Computed values

gas-phase dissociative electron attachment e⁻ + TiMeF3 → TiF3 + CH3⁻
functional: B2GP-PLYP-D3(BJ)//ωB97X-D3(BJ)
remark: not checked against measurements
thermochemical threshold at 0 K: 2.48 eV

gas-phase reaction e + C2HF3 → C2F3 + H⁺ + 2e, parent molecule: trifluoroethylene
functional: ωB97M-V//ωB97X-D3(BJ)
thermochemical threshold at 0 K: 18.50 eV

dissociative electron capture by gaseous Sb(OH)2 to form the Sb(OH)⁻ anion and neutral OH
functional: r²SCAN-D4//ωB97X-D3(BJ)
remark: not checked against measurements
thermochemical threshold at 0 K: 2.31 eV

gas-phase dipolar dissociation e⁻ + ZrF4(C2H4) → ZrF4⁻ + C2H4⁺ + e⁻
functional: r²SCAN-D4//ωB97X-D3(BJ)
remark: not checked against measurements
thermochemical threshold at 0 K: 9.92 eV

gas-phase ion-pair formation e⁻ + hmds → (CH3)2SiNSi(CH3)3⁺ + CH3⁻ + e⁻, parent molecule: bis(trimethylsilyl)aminyl radical
functional: r²SCAN-D4//ωB97X-D3(BJ)
remark: not checked against measurements
thermochemical threshold at 0 K: 9.22 eV

ion-pair production in the gas phase (e + CBr3I → CBr2I⁺ + Br⁻ + e)
functional: B2GP-PLYP-D3(BJ)//ωB97X-D3(BJ)
remark: not checked against measurements
thermochemical threshold at 0 K: 6.59 eV

gas-phase dissociative electron attachment e⁻ + InMe3(C2H4) → InMe3⁻ + C2H4
functional: PBE0-D3(BJ)//ωB97X-D3(BJ)
remark: not checked against measurements
thermochemical threshold at 0 K: 0.03 eV

NH2⁻ formation from gaseous WO(NH2)2 by electron-induced ion-pair dissociation, leaving WO(NH2)⁺
functional: PBE0-D3(BJ)//ωB97X-D3(BJ)
remark: not checked against measurements; a ground state's spin is unsure
thermochemical threshold at 0 K: 11.56 eV

dissociative attachment process e + WOCl3 → O + WCl3⁻ in the gas phase
functional: CCSD(T)//ωB97X-D3(BJ)
remark: not checked against measurements; a large triples correction
thermochemical threshold at 0 K: 5.21 eV

gas-phase dissociative ionization e⁻ + TeH(SMe) → TeH⁺ + SMe + 2 e⁻
functional: ωB97M-V//ωB97X-D3(BJ)
remark: not checked against measurements
thermochemical threshold at 0 K: 11.07 eV

gas-phase dissociative electron attachment e⁻ + GeMe3(NC4H8) → GeMe3 + NC4H8⁻, ligand: pyrrolidino
functional: B2GP-PLYP-D3(BJ)//ωB97X-D3(BJ)
remark: not checked against measurements
thermochemical threshold at 0 K: 2.76 eV

gas-phase dissociative electron attachment e⁻ + MoEtCl4 → MoCl4 + C2H5⁻
functional: ωB97M-V//ωB97X-D3(BJ)
remark: not checked against measurements
thermochemical threshold at 0 K: 1.12 eV

gas-phase ion-pair formation e⁻ + InH3(NMe3) → InH2(NMe3)⁺ + H⁻ + e⁻
functional: ωB97M-V//ωB97X-D3(BJ)
remark: not checked against measurements
thermochemical threshold at 0 K: 7.85 eV

gas-phase dissociative electron attachment e⁻ + TaF5(NMe3) → TaF4(NMe3) + F⁻
functional: B2GP-PLYP-D3(BJ)//ωB97X-D3(BJ)
remark: not checked against measurements
thermochemical threshold at 0 K: 2.95 eV

gas-phase dissociative ionization e⁻ + AlMe(OMe)2 → AlMe(OMe)⁺ + OCH3 + 2 e⁻
functional: ωB97M-V//ωB97X-D3(BJ)
remark: not checked against measurements
thermochemical threshold at 0 K: 11.20 eV

gas-phase reaction e + MoCl3Br → MoCl3 + Br⁺ + 2e
functional: r²SCAN-D4//ωB97X-D3(BJ)
remark: not checked against measurements
thermochemical threshold at 0 K: 14.90 eV

gas-phase reaction e + RhOI → RhI + O⁺ + 2e
functional: r²SCAN-D4//ωB97X-D3(BJ)
remark: not checked against measurements
thermochemical threshold at 0 K: 17.94 eV

ion-pair production in the gas phase (e + CHF3 → CHF2⁺ + F⁻ + e)
functional: r²SCAN-D4//ωB97X-D3(BJ)
remark: not checked against measurements
thermochemical threshold at 0 K: 10.81 eV

the gas-phase dissociative ionization e⁻ + RuBr4 → RuBr3 + Br⁺ + 2 e⁻
functional: ωB97M-V//ωB97X-D3(BJ)
remark: not checked against measurements
thermochemical threshold at 0 K: 13.59 eV

the gas-phase dissociative ionization e⁻ + MnOF → MnO + F⁺ + 2 e⁻
functional: B2GP-PLYP-D3(BJ)//ωB97X-D3(BJ)
remark: not checked against measurements
thermochemical threshold at 0 K: 22.43 eV

the gas-phase dissociative electron attachment e⁻ + SiF4(NH3) → SiF3(NH3) + F⁻
functional: PBE0-D3(BJ)//ωB97X-D3(BJ)
remark: not checked against measurements
thermochemical threshold at 0 K: 3.37 eV

gas-phase dissociative ionization e⁻ + HfMeCl → HfMe⁺ + Cl + 2 e⁻
functional: PBE0-D3(BJ)//ωB97X-D3(BJ)
remark: not checked against measurements
thermochemical threshold at 0 K: 11.54 eV

gas-phase dissociative ionization e⁻ + GaMe(SiMe3) → Ga(SiMe3)⁺ + CH3 + 2 e⁻
functional: ωB97M-V//ωB97X-D3(BJ)
remark: not checked against measurements
thermochemical threshold at 0 K: 8.27 eV

the gas-phase dissociative ionization e⁻ + dmap → CH2NMe2 + MeCHO⁺ + 2 e⁻, parent molecule: 1-dimethylamino-2-propoxyl radical
functional: r²SCAN-D4//ωB97X-D3(BJ)
remark: not checked against measurements
thermochemical threshold at 0 K: 10.04 eV